First-principles data

Crystal	Case	Functional	Remark	Common logarithm of the net per-site reaction rate in s⁻¹ at 150 °C, competition from other reactions ignored	Common logarithm of the net per-site reaction rate in s⁻¹ at 250 °C, competition from other reactions ignored	Common logarithm of the net per-site reaction rate in s⁻¹ at 350 °C, competition from other reactions ignored	Common logarithm of the net per-site reaction rate in s⁻¹ at 450 °C, competition from other reactions ignored
amorphous Ta₂O₅ film surface with an areal OH density of 4.7/nm²	reaction pyridine → C5H5N(H)* (in which the surface's O-H bond parts, with what it took from the surface in brackets), A = 1.27 nm², P = 10 Pa	transition-state theory on rev-vdW-DF2//r2SCAN+rVV10	this method missed its lab check on sticking probabilities; from a constrained structure, not a true saddle; one patch of a glass that a learned potential made; the product can fall back, so it assumes a further step that takes 1 s; the product isn't quite the equation's; the slab has a lower form; with estimated vibrations	-2.3	-3.2	-4.8	-6.0